clean (2 × 1) Si(001) surface, band of the bend of SiH bonded to three Si (2 modes per cell) at the reacting site after the step NH3(g) → NH2* + H* (at the two atoms of one dimer (bare Si and bare Si)), 2.4 nm² cell
functional: r²SCAN+rVV10
remark: not checked against measurements; this method's intensities are noisy on Si and Ge, and weak ones by twofold or more; the product may have lower forms
infrared intensity per cell for polarization perpendicular to the surface: 0.8 km/mol

NH2/NH-terminated β-Si3N4(0001) (6.0 NH2 nm⁻², 6.0 NH nm⁻²), band of the symmetric N-H stretch of hydrogen-bonded NH2 bonded to two Si (one mode per cell) at the reacting site after the step N-MoF5* + NH3 → N-MoF4(NH2)* + HF (earlier: MoF6 binds at N-H and loses F as HF; one surface proton had also moved), 1.5 nm² cell
functional: r²SCAN+rVV10
remark: not checked against measurements; the product may have lower forms
infrared intensity per cell for polarization perpendicular to the surface: 59 km/mol

α-cristobalite SiO2(101) with 4.9 single silanols per nm², band of the skeletal bend at C bonded to three C and N (mixed with the C-C stretch of CH3 bonded to C; rock of CH3 bonded to C; the highest in wavenumber of 3 such; 5 modes per cell) at the reacting site after the step O-H* + Mo(NtBu)2(NMe2)2 → O-Mo(NtBu)2(NMe2)* + HNMe2, 1.6 nm² cell
functional: r²SCAN+rVV10
remark: not checked against measurements; the product may have lower forms
infrared intensity per cell for polarization perpendicular to the surface: 17 km/mol

amorphous Ta2O5 with a surface OH density of 4.7 nm⁻², band of the bend of OH bonded to Ta (mixed with the Ta-O stretch of OH bonded to Ta; the 3rd highest in wavenumber of 3 such; one mode per cell), 1.3 nm² cell
functional: r²SCAN+rVV10
remark: not checked against measurements; one small patch, and a learned potential made the glass; less sure, as it couples to atoms that were held
infrared intensity per cell for polarization perpendicular to the surface: 24 km/mol

hydroxylated α-Al2O3(0001) surface with 15.3 bridging OH groups per nm², band of the bend of OH bonded to two Al (the 2nd highest in wavenumber of 3 such; 2 modes per cell) at the reacting site before the step O-H* + HfI4 → O-HfI3* + HI, 1.4 nm² cell
functional: GGA-PBEsol
remark: not checked against measurements; less sure, as it couples to atoms that were held
infrared intensity per cell for polarization perpendicular to the surface: 5.1 km/mol

H-covered 4H-SiC(000-1) with bilayer steps, band of the Si-H stretch of SiH bonded to three C (one mode per cell) at the reacting site before the step SiH2(g) + H* → SiH3* (at a surface Si atom at a step's edge; with very narrow terraces), 2.6 nm² cell
functional: GGA-PBEsol
remark: not checked against measurements; rough, from few k-points
in-plane IR intensity per cell (x + y): 250 km/mol

hydroxylated monoclinic HfO2(-111), with 2.3 terminal OH, 2.3 bridging OH and 2.3 H2O per nm², band of the O-H stretch of OH bonded to Hf (3 modes per cell), 1.3 nm² cell
functional: GGA-PBEsol
remark: not checked against measurements
infrared intensity per cell for polarization perpendicular to the surface: 21 km/mol

clean Si0.25Ge0.75(001)-2×1, band of the bend of SiH bonded to two Ge and Si (2 modes per cell) at the reacting site after the step SiH4(g) → SiH3* + H* (at the two atoms of one dimer (bare Si and bare Si)), 2.5 nm² cell
functional: GGA-PBEsol
remark: not checked against measurements; the product may have lower forms; rough, from few k-points
in-plane IR intensity per cell (x + y): 760 km/mol